Q: What does PBEsol on HSE06 geometries give for a Sn atom occupying a Si lattice site complexed with a S atom occupying an O lattice site in low quartz (SiO2) (charge +3, spin 1/2, about C1 symmetry, nucleus: S with 2 O at 1.55 Å, part of the defect and with the most spin) (remark: the isotropic part lacks core polarization)?
A: The isotropic ³³S hyperfine constant is 25.0 MHz and the anisotropic ³³S hyperfine parameter b (A∥ = a + 2b) is 75.2 MHz.

Q: What does rev-vdW-DF2 give for Al(CH3)3(ads) → Al(CH3)2(ads) + CH3(ads) on RuAl(100) (Al termination, Cl precoverage 5.6 nm⁻²) (slab area 1.07 × 10⁻¹⁴ cm² per cell) (remark: the search may have missed a lower arrangement of the layer)?
A: The r(Al···C) of the scissile bond in the transition structure is 3.59 Å, the magnitude of the TS imaginary frequency with the slab atoms held fixed is 45 cm-1, the net QTAIM charge on the adsorbate in the transition state is -0.14 e and the zero-point energy correction to the forward activation energy is -0.07 eV.